[r²SCAN ΔSCF on r²SCAN+rVV10 geometries] bare Ir(111), surface Ir atom (bonded to 9 Ir, and to 2 C of the adsorbate; 0.2 Å above the adsorbate-free surface's top heavy atom) beside intact adsorbed CpH, coverage 0.98 per nm² (remark: its lab check passed, but had no case like this): core-level Ir 4f7/2 binding energy (from the Fermi level, calibrated to one measured line) = 60.62 eV, core-level Ir 4f7/2 binding-energy shift (relative to the substrate's own line) = -0.18 eV, initial-state part of the Ir 4f7/2 shift (relative to the substrate's own line) = -0.37 eV, final-state (screening) part of the Ir 4f7/2 shift (relative to the substrate's own line) = 0.19 eV